Computed values

ordered MgTe<sub>0.25</sub>Se<sub>0.5</sub>S<sub>0.25</sub> in P-4m2 by r2SCAN meta-GGA => calculated band gap 2.57 eV